r²SCAN predicts that O9Sn2Ta2 in C2/c has a compression modulus of 156 GPa. r²SCAN predicts that N2WZn in P6_3/mmc has a compression modulus of 289 GPa.